Calculated properties

N substituting for O (2-fold site) in MgVO3 [Cmcm] (1 in 24) was studied in mBEEF, where its cell spin magnetic moment equals 6.999 Bohr magnetons and its maximum atom-resolved spin moment equals 1.076 Bohr magnetons. The point defect Hf<sub>Sn</sub> in L12 Ni<sub>3</sub>Sn [Pm-3m] (site fraction 1/8) was studied in AM05, where its density of states within about 0.4 eV of the Fermi energy equals 0.820 states/eV per atom. Within PBEsol, the neutral point defect V<sub>Ni</sub> in CCo<sub>2</sub>NiSc [P4/mmm] (30 atoms per supercell) is found to have a density of states within about 0.4 eV of the Fermi energy of 0.595 states/eV per atom. Co<sub>9</sub>Ta<sub>2</sub>W [P-3m1] was studied in PBEsol, where its lowest zone-center optical phonon frequency (negative if imaginary) equals 102.3 cm⁻¹. The point defect O<sub>N</sub> (site 2 of 2) in CMgN<sub>2</sub> [Pnma] (site fraction 1/16) was studied in PBEsol, where its theoretical gap between the highest occupied and lowest unoccupied levels equals 0.932 eV. Within PBEsol, N<sub>6</sub>ScY<sub>5</sub> [C2/m] is found to have a bulk modulus K of 176 GPa. Co<sub>5</sub>Fe<sub>2</sub>Si [Pbam] was studied in PET-OMat-S (machine-learned potential), where its volume equals 11.0 Å³ per atom. Ni<sub>3</sub>PtS<sub>4</sub> [Fmmm] was studied in r2SCAN, where its heat of formation equals -0.47 eV/atom. Within r2SCAN, Ni3Au3Te8 [R-3m] is found to have a density of states within about 0.4 eV of the Fermi energy of 0.611 states/eV per atom. Within r2SCAN, the (110) Al<sub>4</sub>Ni<sub>3</sub>Rh surface [P4/mmm] (t<sub>film</sub> = 4.1 Å) is found to have a surface energy σ of 1.89 J/m^2. Within HISS, the (101) surface of RhPt4Al5 [P4/m] (11.3 Å film) (remark: doubtful: it includes the strain energy of another functional's geometry) is found to have a surface energy σ of 1.74 J/m^2. Ag<sub>2</sub>Al [C2/c] was studied in PBEsol, where its density of states within about 0.2 eV of the Fermi energy equals 0.303 states/eV per atom.